First-principles data

orthorhombic ordered Hf0.5Ti0.5S2 (Cmmm, no. 65), zirconium dopant on a hafnium site, 1/4 substitution; r²SCAN; ΔE_sub: 0.1 eV
orthorhombic barium silver silicide (Ba2AgSi3) (Fddd, no. 70), gallium dopant on a silicon site (site 2 of 2), 1/12 substitution; GGA-PBE; ΔE_sub: 0.2 eV
trigonal CdZn3S3Se (P3m1, no. 156), aluminum dopant on a zinc site (next to 4 S), biaxially strained by +3% in the ordered crystal's own (0001) plane, 1 out of 12; r²SCAN (remark: doubtful: it includes the strain energy of another functional's geometry); ΔE_sub: 0.9 eV
triclinic Ge11Si (P1, no. 1), arsenic dopant on a germanium site (site 7 of 11), 1/22 substitution; PET-MAD-S 1.6 (machine-learned potential); ΔE_sub: 0.4 eV
vacancy-ordered double perovskite K2PtBr6 (Fm-3m), Se substituting for Br, 1 in 24; MACE-MPA-0 (machine-learned potential); ΔE_sub: 1.5 eV
rhombohedral GeSb2Te4 (R-3m, no. 166), tin dopant on a germanium site, 1/4 substitution; SCAN (remark: doubtful: it includes the strain energy of another functional's geometry); ΔE_sub: -0.3 eV
trigonal silver lead oxide (Ag5Pb2O6) (P-31m, no. 162), gold dopant on a silver site (3-fold site), 1/10 substitution; GGA-PBEsol; ΔE_sub: 0.8 eV
monoclinic iridium platinum nickel silicide (IrPtNi2Si4) (Pm, no. 6), silver dopant on a nickel site (site 2 of 2), 1/8 substitution; LDA (remark: doubtful: it includes the strain energy of another functional's geometry); ΔE_sub: 1.9 eV
trigonal cadmium zinc oxide (CdZn5O6) (P3m1, no. 156), phosphorus dopant on an oxygen site (site 4 of 6), 1/18 substitution; MACE-MPA-0 (machine-learned potential); ΔE_sub: 3.6 eV
chalcopyrite CuAlSe2 (I-42d, no. 122), chlorine dopant on a selenium site, 1/16 substitution; MACE-MPA-0 (machine-learned potential); ΔE_sub: 0.4 eV
glaserite K3NaS2O8, strontium dopant on a potassium site (20-fold site), 1/9 substitution; PET-OMat-S+D3(BJ) (machine-learned potential); ΔE_sub: -1.5 eV
ZrTiN2 (R-3m), Nb substituting for Zr, 1 in 7; LDA; ΔE_sub: 1.3 eV
trigonal Ta4CN (P-3m1, no. 164), oxygen dopant on a carbon site, 1/4 substitution; GGA-PBEsol (remark: doubtful); ΔE_sub: -1.1 eV
zinc blende InP, tin dopant on an indium site, 1/16 substitution; GGA-PBEsol (remark: doubtful); ΔE_sub: 1.1 eV
LaB6 (Pm-3m), Ba substituting for La, 1 in 8; PET-OMat-S (machine-learned potential); ΔE_sub: 1.0 eV
monoclinic GeSi5 (C2/m, no. 12), arsenic dopant on a silicon site (site 2 of 5), 1/30 substitution; GGA-PBE (remark: doubtful: it includes the strain energy of another functional's geometry); ΔE_sub: 0.3 eV
trigonal ordered AlAs0.5Sb0.5 (P3m1, no. 156), tin dopant on an arsenic site, 1/9 substitution; MACE-MPA-0 (machine-learned potential); ΔE_sub: 1.4 eV
minrecordite CaZnC2O6, boron dopant on a carbon site, 1/8 substitution; MACE-MPA-0 (machine-learned potential); ΔE_sub: -1.4 eV
Ti3AlC2 (P63/mmc), Zr substituting for Ti (3-fold site), 1 in 24; r2SCAN+rVV10; ΔE_sub: 0.5 eV
tetragonal yttrium scandium indium nitride (YScInN3) (I4mm, no. 107), carbon dopant on a nitrogen site (next to 4 In, 1 Sc and 1 Y), 1/15 substitution; GGA-PBEsol; ΔE_sub: 3.4 eV
monoclinic PdSeS (P21/c, no. 14), bromine dopant on a sulfur site, 1/8 substitution; PET-OMAD-S (machine-learned potential) (remark: doubtful: it includes the strain energy of another functional's geometry); ΔE_sub: 0.9 eV
Ga3Al3P2As4 (P3m1), In substituting for Ga (site 1 of 3), 1 in 9; MACE-MPA-0 (machine-learned potential); ΔE_sub: 0.5 eV
SnSiO4 (P-421m), Ti substituting for Sn, 1 in 4; MACE-MPA-0 (machine-learned potential); ΔE_sub: -4.2 eV
trigonal PdTeSe (P3m1, no. 156), sulfur dopant on a selenium site, 1/9 substitution; r2SCAN+rVV10 (remark: doubtful: it includes the strain energy of another functional's geometry); ΔE_sub: 0.1 eV